Computed values

r2SCAN+rVV10 predicts that the reaction H2O(g) + CH3* → OH* + CH4(g) (exchange with a surface group; the molecule's H atom bonds to the surface group's C atom, and the rest of the molecule stays on the surface) at a surface In atom on InN(0001) surface with spectator H adatoms away from the reaction site (H on three top atoms in four, a neighbouring In bears H, 1.30 nm² cell) has a TS distance between the H and C atoms that become bonded of 1.36 Å, a TS bond length of the O–H bond that is cleaved of 1.30 Å, a TS bond length of the In–C bond that is cleaved of 2.38 Å and a lower bound on the imaginary mode frequency at the first-order saddle point of 1191 1/cm. r2SCAN+rVV10 predicts that the reaction Me* + H* → CH4 (ligand's removal by adsorbed hydrogen; following CH4 → Me* + H*) on adsorbate-free Cu(111) (0.88 nm² cell) has a TS distance between the H and C atoms that become bonded of 1.72 Å, a TS bond length r(H–Cu), shortest of 3 bonds broken in the reaction of 1.61 Å, a TS bond length r(H–Cu), longest of 3 bonds broken in the reaction of 1.84 Å, a TS bond length r(C–Cu), shortest of 3 bonds broken in the reaction of 2.11 Å, a TS bond length r(C–Cu), longest of 3 bonds broken in the reaction of 3.53 Å and a lower bound on the imaginary mode frequency at the first-order saddle point of 939 1/cm. r2SCAN+rVV10 predicts that the reaction O-GaEt2* + H2 → O-GaHEt* + C2H6 (co-reactant's ligand exchange; following O-H* + GaEt3 → O-GaEt2* + C2H6; the grafted Ga is bonded to one O and one OH of the surface) on α-cristobalite SiO2(101) with 4.9 single silanols per nm² (1.63 nm² cell) has a saddle-point distance R(H···C) of the bond formed in the reaction of 1.54 Å, a saddle-point distance R(Ga···H) of the bond formed in the reaction of 1.77 Å, a H-H distance at the transition state (a bond that the reaction breaks) of 1.07 Å, a TS bond length of the scissile Ga-C bond of 2.18 Å and a saddle-point imaginary-mode frequency (lower bound) of 1394 1/cm.